Simulation summary

Si-I, platinum at a substitutional site adjacent to arsenic at a substitutional site, charge 0, spin 1/2, about Cs symmetry, nucleus: Si with 4 Si at 2.35 to 2.36 Å, 5.95 Å from the atom with the most spin, mean of 2 alike | DD-PBE0 on HSE06 geometries (remark: the isotropic part lacks core polarization) | A_iso(²⁹Si) -31.2 MHz | axial component b of the ²⁹Si hyperfine tensor (A∥ = a + 2b) -4.37 MHz